HSE predicts that CaIrAl4Si2 [P4/mmm, #123] has a cell volume per atom of 17.9 Å3/atom.